compound  space group  method  result
CdCeO₈V₂  I-4m2, No. 119  Boltzmann equation in r2SCAN+U  wave-like tunneling fraction of the lattice thermal conductivity at 300 K from the Boltzmann transport equation with r2SCAN+U 15.36 %; r2SCAN+U Boltzmann-transport phonon thermal conductivity anisotropy factor (highest/lowest direction) at T = 300 K 1.04; r2SCAN+U BTE phonon thermal conductivity κph in the direction of poorest heat conduction at 300 K 2.76 W/mK; mean phonon Γ/ω at 300 K (r2SCAN+U BTE) 3.92 %; average κ_lat (r2SCAN+U, 300 K) 2.80 W/mK
Ca2Cr2O5  Ima2  Boltzmann equation in r2SCAN+U  wave-like tunneling fraction of the lattice thermal conductivity at 300 K from the Boltzmann transport equation with r2SCAN+U 20.15 %; mean phonon Γ/ω at 300 K (r2SCAN+U BTE) 3.01 %
FGdMoO₄  P2₁/c, No. 14  Boltzmann equation in r2SCAN+U  wave-like tunneling fraction of the lattice thermal conductivity at 300 K from the Boltzmann transport equation with r2SCAN+U 16.79 %; mean phonon Γ/ω at 300 K (r2SCAN+U BTE) 3.43 %
F₆MnZn  R-3, No. 148  Boltzmann equation in r2SCAN+U  wave-like tunneling fraction of the lattice thermal conductivity at 300 K from the Boltzmann transport equation with r2SCAN+U 5.72 %; mean phonon Γ/ω at 300 K (r2SCAN+U BTE) 2.95 %